Simulation summary

Formula & Space group & System & Theory & Remark & Result \\
\hline
bromine transfer from adsorbed SiH$_3$Br to the Si-terminated HfSi(210) surface (b < c < a setting) to form adsorbed SiH$_3$ & - & - & r2SCAN+rVV10//rev-vdW-DF2 & the same calculation in rev-vdW-DF2 missed its lab check; it probably has a faster way to split & intrinsic activation energy of the surface step, from the adsorbed reactant 0.54 eV; transition-state energy relative to the gas-phase reactant -1.31 eV \\
F-terminated Ge(110) (one F per surface Ge atom) & - & etch step (*Ge)(*GeF)GeF2 + HF(g) → (*Ge)GeF3 + *GeHF (HF breaking the Ge-Ge chain bond; once the site has reacted with 1 F2), supercell cross-section 1.36 nm² & HSE06-D3(BJ)//r2SCAN+rVV10 & not checked against measurements & adsorption energy E$_{ads}$ before reaction (negative = exothermic) -0.34 eV; energy of reaction (infinitely separated reactants to product) -0.23 eV \\
4H-silicon carbide & - & Cl–P defect pair (Cl$_{\mathrm{C}}$–P$_{\mathrm{C}}$), 4H polytype, charge -1, spin 1/2, on the hexagonal site of C and the quasi-cubic site of C, about C1 symmetry, nucleus: Si with 4 C at 1.88 to 1.89 Å, 2.68 Å from the atom with the most spin & PBEsol on HSE06 geometries & probably depends on the cell's size & net spin within the atom's Voronoi cell 0.046 electrons \\
gas-phase ligand exchange between Ni(CH2CHCH2)Cp and GeH$_4$ to form NiHCp and GeH$_3$CH$_2$CHCH$_2$ & - & - & collision-limit rate theory on PW6B95-D3(BJ)//ωB97X-D3(BJ) & not checked against measurements; no saddle was found, and the real rate may be far lower; needs a change of spin, so may be far slower; a second search found a slower path, over a saddle & log10 of the upper limit to the high-pressure rate constant (cm³ molecule⁻¹ s⁻¹) for the singlet pathway at 100 °C -21.2; log10 of the upper limit to the high-pressure rate constant (cm³ molecule⁻¹ s⁻¹) for the singlet pathway at 200 °C -17.9; log10 of the upper limit to the high-pressure rate constant (cm³ molecule⁻¹ s⁻¹) for the singlet pathway at 300 °C -15.7; log10 of the upper limit to the high-pressure rate constant (cm³ molecule⁻¹ s⁻¹) for the singlet pathway at 400 °C -14.2 \\
H diffusion along the Cu(111)/Si-terminated 3C-SiC(111) coincidence interface & - & 13:9 lattice match, 13.9° rotation, strains of -1.4% and -1.4% in SiC & RPBE & the same calculation in r2SCAN missed its lab check; an idealized interface & ΔE$_{sub}$ of H relative to the most stable H state there 0.33 eV; ΔE(H_i) relative to the most stable H state there 0.00 eV \\
niobium trialuminide & I4/mmm & He trapped at a vacancy of Al, minimum-energy Al position, He coordination: 4 Nb + 8 Al & r2SCAN+rVV10 on rescaled r2SCAN geometries & not checked against measurements & ZPE-uncorrected E$_{bind}$(He_i–vacancy) with attraction taken as positive 2.42 eV; zero-point-corrected vacancy binding energy E$_{bind}$ of interstitial He (ZPE from r2SCAN, positive when binding is favorable) 2.46 eV \\
2H-molybdenum ditelluride & - & N interstitial (N$_{\mathrm{i}}$), under the most favourable growth conditions for the dopant, Δμ_N = -1.03 eV relative to the elemental phase & r2SCAN+rVV10 with HSE06 band edges & not converged with the cell's size; a lower state may be missing; not checked against measurements & E$_f$(q = -1, E$_F$ = E$_{VBM}$) 3.96 eV \\
dissociation of adsorbed TiBr$_4$ into adsorbed TiBr$_3$ and Br on the Si-terminated C54-TiSi$_2$(111) surface precovered with 8.8 CH$_3$/nm² & - & cell cross-section 1.36 nm^2 & r2SCAN+rVV10//rev-vdW-DF2 & the same calculation in rev-vdW-DF2 missed its lab check on clean surfaces' barriers; the surface itself rearranges; the layer rearranges into a higher form than its reference, and a lower one may exist; may include a further rebuilding of the surface; it binds differently on the clean surface & ΔE$_a$,app (covered − clean), with gas-phase reference states 1.52 eV \\